Simulation summary

DFT-r2SCAN predicts that an O vacancy with added 2 H near the interface of monoclinic HfO2(001) on amorphous SiO2 (2.5 Å into the monoclinic HfO2 from interface 1) (remark: one site in one model; this method missed its lab check) has a relaxed O-H bond length, charge +2 of 0.968 Å, a ν̃_harm(O-H), charge state +2 of 3723 1/cm, a fundamental O-H stretch frequency (anharmonic), charge state +2 of 3551 1/cm, a harmonic O–D stretching frequency, charge state +2 of 2710 1/cm and an O-D stretch frequency including anharmonicity, defect charge +2 of 2619 1/cm.